Calculated properties

Calculations on F2 on θ-TaN(0001) carrying a complete NH overlayer in the lattice sites of the next N layer (coverage 1.12 per nm², reacted: split into 2 × F (on Ta), 1 F-F bond opened) with vdW-DF2 (remark: an idealized termination) yield a minimum F-Ta distance between adsorbate F and surface Ta of 1.96 Å.

With rev-vdW-DF2, we obtain for adsorbed HF on bare Ta(110) (molecularly adsorbed at 0.81 per nm²) (remark: at best metastable, as a reacted form is lower in r2SCAN+rVV10) a minimum F-Ta distance between adsorbate F and surface Ta of 2.40 Å.